Computed values

InNa2BS4 in I-4 by PET-OMAD-S (machine-learned potential) → frequency of the lowest Γ-point optical mode (negative values denote imaginary frequencies) 79.95 cm⁻¹
V3Cr4 in R-3 by MACE-MPA-0 (machine-learned potential) → frequency of the lowest Γ-point optical mode (negative values denote imaginary frequencies) 200.6 cm⁻¹
6H-ZnS by DFT-PBEsol → frequency of the lowest Γ-point optical mode (negative values denote imaginary frequencies) 42.92 cm⁻¹, average ε_∞ 6.041, polarization-averaged long-wavelength refractive index 2.458, optical birefringence (extraordinary minus ordinary) 0.008; vs experimental value: ZnS (phase not stated): electronic permittivity 5.13 (square of refractive index); ZnS (sphalerite, F-43m): refractive index 2.368 (visible); ZnS (wurtzite, P63mc): size of the birefringence 0.02
PbCa3O4 in Pm-3m by PBEsol+D3 → frequency of the lowest Γ-point optical mode (negative values denote imaginary frequencies) 98.77 cm⁻¹
BeCd2SSe2 in Imm2 by DFT-PBEsol → frequency of the lowest Γ-point optical mode (negative values denote imaginary frequencies) 37.49 cm⁻¹
Y2HgAl in P4/mmm by PET-OMat-S (machine-learned potential) → frequency of the lowest Γ-point optical mode (negative values denote imaginary frequencies) 78.61 cm⁻¹
BiPt16As in C2/m by PET-OMat-S (machine-learned potential) → frequency of the lowest Γ-point optical mode (negative values denote imaginary frequencies) -68.00 cm⁻¹
PtFeMnTi in F-43m by DFT-r2SCAN (remark: doubtful) → frequency of the lowest Γ-point optical mode (negative values denote imaginary frequencies) 171.9 cm⁻¹
Al6Mn5 in Immm by DFT-PBEsol → frequency of the lowest Γ-point optical mode (negative values denote imaginary frequencies) 95.60 cm⁻¹
C18H8N4O2 in C2/m, at 1 GPa by HSE06+D3(BJ) → frequency of the lowest Γ-point optical mode (negative values denote imaginary frequencies) 54.65 cm⁻¹
TaNbCo5Ni in P4/mmm by PET-OMat-S (machine-learned potential) → frequency of the lowest Γ-point optical mode (negative values denote imaginary frequencies) 132.8 cm⁻¹
SnNiCo2 in P4/mmm, in the Co2NiGa lattice by HSEsol → frequency of the lowest Γ-point optical mode (negative values denote imaginary frequencies) 162.4 cm⁻¹